Calculated properties

When carbon replacing nitrogen adjacent to titanium replacing aluminum (C_N–Ti_Al) in AlN (charge -1, spin 1/2, about Cs symmetry, nucleus: Al with 4 N at 1.87 to 1.90 Å, 3.03 Å from the atom with the most spin, mean of 2 alike) is calculated with HSE, the aluminum-27 nuclear quadrupole coupling eQV_zz/h is 1.38 MHz, the electric field gradient asymmetry parameter is 0.15, the site spin magnetisation (Voronoi-cell integration) is 0.004 electrons, the integrated s spin density inside the atomic PAW sphere is 0.002 electrons, the spin-up minus spin-down p occupation in the atom's PAW sphere is 0.001 electrons and the d-orbital spin population in the atom's PAW sphere is 0.001 electrons.

We ran DLPNO-CCSD(T)/CBS//B3LYP-D4 plus ωB97M-V/SMD solvation on the aqueous-phase scission of the Si–Si bond in SiH3-SiH3 (a molecular model of silicon) by HF (4 further explicit waters, etchant at 1 mol/L, associative path) (remark: this method missed its lab check) and found that its Gibbs free energy of the reactant complex relative to the separated reactants at 25 °C is 31.3 kJ/mol, its Gibbs free energy of the first transition state (Si-F bond formation and 2 H transfers) relative to the separated reactants at 25 °C is 98.6 kJ/mol, its free energy of the adduct intermediate relative to the isolated reactants at 25 °C is 91.9 kJ/mol and its Gibbs free energy of the product complex relative to the separated reactants at 25 °C is -54.8 kJ/mol.